Crystal  Case  Functional  Result
hydroxylated α-quartz SiO2(0001) (9.7 geminal silanols/nm²)  etch step (*O)Si(OH)3 + H2O(g) + H2O(g) → *OH + H2O(g) + Si(OH)4(g) (H2O breaking the last Si-O back bond, with a second H2O as the proton's relay; once the site has reacted with 1 H2O), simulation cell of 1.44 nm²  r²SCAN+rVV10  Si-O distance at the transition state (a bond that the reaction forms) 1.70 Å; O-H distance at the transition state (a bond that the reaction forms, shorter of two) 1.04 Å; O-H distance at the transition state (a bond that the reaction forms, longer of two) 1.30 Å; O-H distance at the transition state (a bond that the reaction breaks, shorter of two) 1.15 Å; O-H distance at the transition state (a bond that the reaction breaks, longer of two) 1.44 Å; silicon–oxygen separation in the transition state for the bond that breaks 1.96 Å
Si(111):Cl (1 Cl per top Si)  etch step (*Si)3SiCl + MeOH(g) → (*Si)3Si(OCH3) + HCl(g) (MeOH replacing Cl), simulation cell of 1.15 nm²  r²SCAN+rVV10  Si-O distance at the transition state (a bond that the reaction forms) 1.86 Å; Cl-H distance at the transition state (a bond that the reaction forms) 1.87 Å; oxygen–hydrogen separation in the transition state for the bond that breaks 1.02 Å; silicon–chlorine separation in the transition state for the bond that breaks 2.67 Å
β-Si3N4(0001) with 6.0 NH2 and 6.0 NH per nm²  etch step (*N)2(*NH)SiH + H2O(g) → (*N)2SiH(OH)···*NH2 (H2O adding across the Si-N back bond (to *NH)), 1.50 nm² cell  r²SCAN+rVV10  Si-O distance at the transition state (a bond that the reaction forms) 2.01 Å; N-H distance at the transition state (a bond that the reaction forms) 1.28 Å; oxygen–hydrogen separation in the transition state for the bond that breaks 1.18 Å; lower bound on the wavenumber of the unstable (imaginary) mode at the TS 968 cm-1